Computed values

Within HSE06@PBE, t-ZrO₂ is found to have a calculated band gap Eg of 6.07 eV. When ZrO2 (P42/nmc) is measured, the band gap is 5.8 eV (tetragonal).
europium yttrium nitride (EuYN₂) in P6̄m2, No. 187 (under 5 GPa) was studied in GGA-PBEsol, where its cell parameter a equals 3.974 Å, its unit cell dimension c equals 4.880 Å, its volumetric mass density equals 6.689 g/cc, its average nearest-neighbor distance ⟨dNN⟩ equals 2.295 Å and its mean bond length between the Eu site and its 5 nearest neighbours equals 2.353 Å.
strontium titanium niobium oxide (Sr₂TiNbO₆) in Fm3̄m, No. 225 (+0.5% strain applied along the [110] axis) was studied in PET-MAD-S 1.6 (machine-learned potential), where its E_strain equals 0.252 meV atom⁻¹ and its stress along the uniaxial loading direction (positive for tension) equals 1.248 GPa.
Within WC, Mg₃Se₂Te in P3m1, No. 156 (biaxially strained by +1.5% in the (0001) plane) is found to have an E_strain of 2.587 meV atom⁻¹ and a mean in-plane stress (negative in compression) of 0.934 GPa.
Within GGA-PBEsol, Li2TiO3 in Immm is found to have a Voigt–Reuss–Hill shear modulus of 97.37 GPa, a Young's modulus E in the Hill approximation of 235.2 GPa, a Poisson's ratio (Hill) of 0.208, a longitudinal wave speed cL in a polycrystal of 8.592 km/s and a transverse sound velocity vt of the polycrystalline aggregate of 5.218 km/s.
Within EAM (force field), L11 PtPd in R-3m (-3% biaxial strain in the (0001) plane) is found to have a volume of 14.4 Å³/atom.
Within PET-OMAD-S (machine-learned potential), fluorite-type Al₂Cu in Fm3̄m, No. 225 (biaxially strained by -1% in the (001) plane) is found to have a lowest ω_opt(Γ) (< 0 if imaginary) of 264.7 cm⁻¹.
Within r²SCAN, VSe in Cmcm is found to have a calculated band gap Eg of 1.13 eV.
Within SCAN, SbO₂ in Fm3̄m, No. 225 is found to have a density of electronic states g(E) within roughly 0.2 eV on either side of the Fermi level of 0.475 states/eV per atom and a mean Fermi speed of 3.816 10⁵ m/s.
Bi2S3 in R-3m (-1% uniaxial strain along [11-20]) was studied in PBE+D3(BJ), where its unit cell dimension c equals 27.46 Å, its volumetric mass density equals 6.743 g/cc, its average nearest-neighbor distance ⟨dNN⟩ equals 2.772 Å, its shortest bond length from S to its first coordination sphere equals 2.725 Å, its longest S bond length in the first coordination shell equals 2.963 Å and its mean transverse normal strain equals 0.327 %. When unstrained Bi2S3 (orthorhombic, Pnma) is measured, the density is 6.78 g/cm³ (298 K).
Within GGA-PBEsol, Mn₆Cu₂CO in P4/mmm, No. 123 is found to have a density of electronic states g(E) within roughly 0.2 eV on either side of the Fermi level of 0.680 states/eV per atom, a spin polarisation in the vicinity of the Fermi level of -12.26 % and a largest atomic spin magnetic moment of 3.023 μB.
Within PBE+U, Li₂Ni₂TeO₆ in C2/m, No. 12 is found to have a volume of 10.6 Å³/atom.
Within GGA-PBE, BaPbSn2O6 in P4/mmm (+0.8% biaxial strain in the (001) plane) is found to have a strain perpendicular to the (001) plane of -0.502 %.
Within PBE+U, Cd₂CrPO₆ in Cmcm, No. 63 is found to have a magnetic moment of 0.00 μ_B/atom.
Within rigid-ion Morse (force field), Ba3ZrTi2O9 in Cmmm (-3% uniaxial strain along [100]) is found to have a volume of 13.3 Å³/atom.
Hf2ZrTiO8 in C222 (+1.5% biaxial strain in the (001) plane) was studied in GGA-PBEsol, where its volume equals 13.4 Å³/atom.